1. CaCo3As8O16 (space group P2), interstitial O: r²SCAN+U binding energy of one added O atom 1.12 eV, volume that one added O atom takes up 2.1 Å³, change of the cell's net moment with one O atom added 0.00 μB, size of the change of volume on adding one O atom 2.1 Å³
2. tetragonal Hf3InRe2 (space group #123), O interstitial: DFT (r2SCAN) binding energy of one added O atom 3.49 eV, volume that one added O atom takes up 5.2 Å³, change of the cell's net moment with one O atom added 0.00 μB
3. orthorhombic As2Co3O6 (space group #55), O self-interstitial: r²SCAN+U binding energy of one added O atom 1.41 eV, volume that one added O atom takes up 3.0 Å³, change of the cell's net moment with one O atom added 0.00 μB, size of the change of volume on adding one O atom 3.0 Å³
4. orthorhombic FeMnO6Sr3 (space group #63), O self-interstitial: r²SCAN+U binding energy of one added O atom 2.12 eV, volume that one added O atom takes up 0.6 Å³, change of the cell's net moment with one O atom added 0.00 μB
5. Ta3Ru (space group Pm-3n), interstitial O: DFT (r2SCAN) binding energy of one added O atom 1.83 eV, volume that one added O atom takes up 7.8 Å³, change of the cell's net moment with one O atom added 0.00 μB
6. rhombohedral Ba3O4Zn (space group #167), O self-interstitial: DFT (r2SCAN) binding energy of one added O atom 0.39 eV, volume that one added O atom takes up 7.2 Å³, change of the cell's net moment with one O atom added 0.00 μB
7. CaCoAs2O7 (space group P21/c), interstitial O: r²SCAN+U binding energy of one added O atom -0.54 eV, volume that one added O atom takes up -9.7 Å³, change of the cell's net moment with one O atom added 0.00 μB, size of the change of volume on adding one O atom 9.7 Å³
8. trigonal GeOs3Ti2 (space group #164), O interstitial: DFT (r2SCAN) binding energy of one added O atom 0.44 eV, volume that one added O atom takes up 9.9 Å³, change of the cell's net moment with one O atom added 0.00 μB
9. cubic O13Si3Sr4Zn3 (space group #218), O self-interstitial: DFT (r2SCAN) binding energy of one added O atom 0.68 eV, volume that one added O atom takes up -21.8 Å³, change of the cell's net moment with one O atom added 0.00 μB
10. trigonal Ba6Ca4O25V6 (space group #147), O self-interstitial: DFT (r2SCAN) binding energy of one added O atom 0.92 eV, volume that one added O atom takes up 10.8 Å³, change of the cell's net moment with one O atom added 0.00 μB
11. A15 Nb3Sb, O interstitial: DFT (r2SCAN) (remark: in a cell of 16 atoms) binding energy of one added O atom 2.32 eV, volume that one added O atom takes up 10.9 Å³
12. Nb10Ge7 (space group P-31m), interstitial O: DFT (r2SCAN) binding energy of one added O atom 1.96 eV, volume that one added O atom takes up 6.1 Å³, change of the cell's net moment with one O atom added 0.00 μB